Calculated properties

Calculations on KNaAl2Te4 (I422) (+3% uniaxial strain along [001]) with PBEsol yield a mean transverse strain of -0.521 %. With SevenNet-0 (machine-learned potential), we obtain for Mg2SnGeO6 (R3) (at 2 GPa) a volume of 11 Å³ per atom. With PET-OMat-S (machine-learned potential), we obtain for Ga1 P2 Y1 (P3m1, trigonal) a lowest optical phonon at the zone centre (negative if imaginary) of 23.60 cm⁻¹. With GLLB-SC, we obtain for a two-dimensional crystal of I6 Pb1 Sn1 a hole mass (harmonic mean over directions) of 1.368 m_e.